First-principles data

| Formula | Symmetry | System | measured | Method | Remark | Result |
|---|---|---|---|---|---|---|
| LaNiNbO5 | P21/c | - | - | the learned potential PET-OMATPES, at its own relaxed structure and not DFT's | - | volume in a learned potential, at its own relaxed structure 12.43 Å³ per atom; formation energy in a learned potential, at its own relaxed structures -2.641 eV per atom; energy above rivals in a learned potential, at its own relaxed structures 123 meV per atom |
| tetragonal BaMoSe4 | P4/nbm | - | - | DFT (r2SCAN) | - | net moment 0.00 μB per atom |
| monoclinic Y4CoSi2 | Cm | - | - | DFT (r2SCAN) | - | volume 23.5 Å³ per atom |
| SbSe3 | C2 | - | - | r2SCAN+rVV10 | - | density 4.88 g/cm³; energy above competing phases 79 meV/atom; cohesive energy 2.83 eV/atom |
| tetragonal Nb2MoO6 | P42/mnm | - | - | DFT (r2SCAN) | - | volume 11.7 Å³ per atom |
| orthorhombic vanadium dioxide | Pmn21 | - | - | r2SCAN+U | not an altermagnet | spin polarisation of a current along its best direction 0.00 %; largest altermagnetic splitting 0.00 eV; mean altermagnetic splitting 0.000 eV |
| chalcopyrite copper aluminum disulfide | - | - | - | r2SCAN, quasi-harmonic to first order | - | thermal expansion along c at 300 K by r2SCAN 4.6 10⁻⁶/K |
| rhombohedral ZnGa2Al2As4S | R3m | light: 638, lifetime: 1, gap: HSE06, bands: semilocal | - | a photovoltaic cell's simulation (drift-diffusion, with HSE06's gap and AMSET on r2SCAN's bands) | - | cell efficiency under the laser at 638 nm 48.0 %; open-circuit voltage under the laser at 638 nm 1.16 V; short-circuit current per watt under the laser at 638 nm 495 mA/W; fill factor under the laser at 638 nm 84 % |
| HgZnF4 | P2/c | - | - | GW (G₀W₀@HSE06) | - | calculated band gap 5.57 eV |
| triclinic PtAu2O5 | P-1 | - | - | DFT (r2SCAN) | - | density 9.00 g/cm³; energy above competing phases 69 meV/atom; cohesive energy 3.60 eV/atom; states at Fermi level 0.27 per eV per atom |
| Na2HgSn | Cmcm | (100) surface | - | r2SCAN+rVV10 | - | work function 2.71 eV |
| orthorhombic CuMn3O4 | Cmmm | - | - | r2SCAN+U | - | shear modulus 52 GPa; Young's modulus 139 GPa |
| MgInSiN3 | P21 | - | - | DFT (r2SCAN) | - | net moment 0.00 μB per atom |
| orthorhombic silver antimony sulfide | Pnma | - | AgSbS2 (miargyrite, C2/c): density 5.25 g/cm³ (specific gravity of mineral) | DFT (r2SCAN) | - | density 5.37 g/cm³; energy above competing phases 28 meV/atom; cohesive energy 3.07 eV/atom |
| orthorhombic InAl2TiO6 | Pna21 | - | - | r2SCAN+U | the magnetic order is undecided | largest atomic moment 0.65 μB; magnetisation 0.11 T; lead of parallel spins over the best other order 0.0 meV per magnetic atom |
| NbMnSi | Pnma | - | - | DFT (r2SCAN) | - | net moment 0.71 μB per atom |